DFT results

[r2SCAN+rVV10] GaF3(01-12) at its sixfold site, top Ga atom (originally bonded to 6 F) carrying 1 Br (the surface has 1 F fewer), 2.01 nm² cell: Bader charge of the Ga atom = 2.03 e, outward displacement of the Ga atom = 0.06 Å, length of the Ga atom's shortest bond to the surface = 1.94 Å, number of the Ga atom's remaining bonds to the surface = 5
[r2SCAN+rVV10] clausthalite (lead selenide), Ga at the Pb position: Bader charge of the Ga atom (defect charge +1) = 1.10 e, Bader charge of the Ga atom (defect charge -1) = 0.54 e